First-principles data

HfWTi2O8 [Imm2, no. 44], uniaxial ε_[010] = -2.4%, ε⊥ = 0 by DFT (r2SCAN) (remark: doubtful: the average over energy may be far from the value at the Fermi level itself, and can even change the other way) -> density of states within about 0.4 eV of the Fermi level 0.274 states/eV per atom, spin polarisation near the Fermi level 71.67 %
PtPdGeSi [Pm, no. 6], -1% axial strain in the [100] direction by DFT-PBEsol -> computed band gap 0.00 eV
ordered W0.75Mo0.25S2 [P-6m2, no. 187] by DFT (LDA) -> volume 17.0 Å³ per atom
Zn2WGeO6 [R3, no. 146] by DFT-PBE -> volume 12.5 Å³ per atom